Computed values

According to r2SCAN meta-GGA, P-for-Ti substitution at the (101) twin boundary of C54-TiSi2 (solute loading 2.49 atoms nm⁻², a the shortest axis, c the longest) (remark: the solute changed the boundary's structure) has a closest P-Si approach of 2.31 angstrom, a closest P-Ti approach of 2.61 angstrom, a net atomic charge of the P solute from Bader analysis of -1.32 e and a normal expansion relative to the clean grain boundary of 0.08 angstrom.